Simulation summary

According to r2SCAN meta-GGA, BeCu2SiS4 in Ama2 has an atomic volume of 16.7 A^3/atom.

According to r2SCAN meta-GGA, YFeCd5 in P4/mmm (on the lattice of YFeIn5) has a N(E) within ~0.4 eV of E$_F$ of 0.701 states/eV per atom and a maximum local spin moment of 2.963 Bohr magnetons.

At the rVV10 level, Kr in Fm-3m, no. 225 shows a G$_{VRH}$ of 2.69 GPa, a Hill Young's modulus E$_H$ of 6.92 GPa, an elastic modulus C$_{11}$ of 7.34 GPa, an elastic modulus C$_{12}$ of 4.39 GPa and an elastic modulus C$_{44}$ of 4.02 GPa.

At the r2SCAN meta-GGA level, Ti$_3$Zr$_3$VBi$_2$ in P-62m, no. 189 (on the lattice of Hf3Zr3VBi2) shows a N(E) within ~0.2 eV of E$_F$ of 1.012 states/eV per atom.

According to DFT (PBEsol), chalcopyrite CdSnAs2 in I-42d (+1% uniaxial strain along [100]) has an energy difference ΔE with respect to the unstrained lattice of 0.344 meV/atom and a σ (uniaxial, tension positive) of 0.433 GPa.

According to HSE06 hybrid DFT, Ba$_2$MnNbO$_6$ in Fm-3m, no. 225 (spins alternating (001) planes) has a maximum local spin moment of 3.730 Bohr magnetons.

At the PBEsol+SOC level, NaLuTe2 in R-3m shows a calculated E$_g$ of 0.80 eV.

According to HSE06 hybrid DFT, PdCo$_2$Pt$_5$Ni$_2$ in P2/m, no. 10 (+2% uniaxial strain along [100], other dimensions held) has a net magnetization of 0.93 μ_B/atom.

According to r2SCAN meta-GGA, La$_3$Y$_2$LuO$_9$ in P3m1, no. 156 (-2.25% biaxial strain in the (10-10) plane, other dimensions held) has a mean nearest-neighbor separation of 2.299 Å and a distance from yttrium to the closest atom in its first coordination shell of 2.221 Å.

According to r2SCAN meta-GGA, AgPtCu2 in P2/c (+2% biaxial strain in the (001) plane) has a lattice constant a of 4.623 Å, a b lattice parameter of 5.687 Å, a unit-cell edge length c of 4.713 Å, a crystallographic density D$_x$ of 12.34 g/cc, a mean nearest-neighbor separation of 2.649 Å and a distance from platinum to the closest atom in its first coordination shell of 2.647 Å.

According to r2SCAN meta-GGA, ordered Mo$_{1.5}$W$_{1.5}$Si in R32, no. 155 (+2% biaxial strain in the (0001) plane, other dimensions held) has a calculated E$_g$ of 0.00 eV.

At the DFT (PBEsol) level, hexagonal WC in P-6m2 shows a bulk modulus B$_0$ of 410 GPa. Measurements on it find a bulk modulus of 384 GPa (WC type).

According to HSE06 hybrid DFT, NbPdNO in P4/nmm, no. 129 (on the lattice of NbNiNO) has a N(E) within ~0.2 eV of E$_F$ of 0.160 states/eV per atom.

At the mBJ level, SrAuO$_2$ in C2/m, no. 12 (-1.5% uniaxial strain along [010], other dimensions held) shows a hole effective mass m$_h$* harmonically averaged over directions of 0.824 mₑ.

At the DFT (PBEsol) level, CuTa$_2$O$_6$ in P-42$_1$m, no. 113 shows an enthalpy of formation of -2.35 eV atom⁻¹.

At the GW (G0W0@r2SCAN) level, AsF$_3$ in Ama2, no. 40 shows a calculated E$_g$ of 9.07 eV.